Calculated properties

We ran HSE06 on Cs2BeO2 in C2/m and found that its cell parameter a is 12.47 Å, its lattice constant b is 5.984 Å, its c-axis length is 8.645 Å, its D_calc is 4.344 g/cm^3, its mean distance to the closest neighbouring atom is 2.052 Å and its angle between the a and c axes of the conventional cell is 133.3 °.